Computed values

V$_2$O$_{11}$Se$_2$ (C2/c) / r²SCAN / dE_g/dP: 59.3 meV/GPa / theoretical derivative of the band gap with respect to ln V: -1.80 eV / theoretical a$_V$ (lowest direct gap): -1.81 eV / hydrostatic bulk modulus: 30.3 GPa
Al$_2$Mo$_2$V$_5$ (P-1) / r²SCAN / net magnetization: 0.00 μB/atom
LaAuZn2Al (Imm2) / r²SCAN / plasma frequency: 4.72 eV / root-mean-square Fermi velocity: 5.71 ×10⁵ m/s / product of resistivity and mean free path: 13.7 ×10⁻¹⁶ Ω m² / ħω_p,min: 4.05 eV / maximum plasma frequency: 5.12 eV / resistivity–mean free path product along the best axis: 11.5 ×10⁻¹⁶ Ω m²
Mo$_2$MnSe$_4$S$_2$ (Cc) / r²SCAN+rVV10 / electron effective mass along [010]: 2.2 m0 / electron mass parallel to the c-axis: 2.6 m0 / electron effective mass perpendicular to the bc plane: 11 m0